Computed values

r2SCAN+SOC gives electrons in Pd5GaAs in P4/mmm (remark: The undoped crystal's own electrons and holes change the coefficient by 10 μV/K or more up to 10²¹ per cm³ at 300 K, up to 10²¹ at 600 K and up to 10²¹ at 900 K, and the second set's often at heavier doping and lower temperature too. Those values, of which some even have their sign reversed, hang on the overlap, and on giving electrons and holes the same relaxation time. r2SCAN can close a real gap) an absolute Seebeck coefficient S(T = 600 K) at doping level N = 1e+18 cm⁻³ of 6 μV/K, an absolute Seebeck coefficient S(T = 600 K) at doping level N = 1e+19 cm⁻³ of 6 μV/K, an absolute Seebeck coefficient S(T = 600 K) at doping level N = 1e+20 cm⁻³ of 5 μV/K and an absolute Seebeck coefficient S(T = 600 K) at doping level N = 1e+21 cm⁻³ of -2 μV/K. r²SCAN gives orthorhombic gallium tantalum oxide (GaTaO4) in Pna2_1, #33 a mean vibrational wavenumber of the Ga sublattice of 222 cm⁻¹, a mean vibrational wavenumber of the Ta sublattice of 176 cm⁻¹ and a mean vibrational wavenumber of the O sublattice of 475 cm⁻¹. r2SCAN+rVV10 and r2SCAN predicts that orthorhombic SrCaZnSbAs in Cmc2_1, #36 has a most intense Raman peak of 67 cm⁻¹, a percentage of the total Raman spectral area in the strongest line of 19, a scattering efficiency of the strongest Raman line of 790 ×10⁻⁹ per cm per sr, a Raman scattering efficiency dS/dΩ summed over all modes of 4100 ×10⁻⁹ per cm per sr and an average electronic dielectric constant of 9.70. HSE predicts that monoclinic AgSeS2O8 in C2/m, #12 has an optical permittivity ε_opt of 3.56, a n of 1.89, a birefringence δ of 0.240, a sub-bandgap reflectance of 0.094 and a high-frequency polarizability α∞ of 17.7 Å³ per formula unit.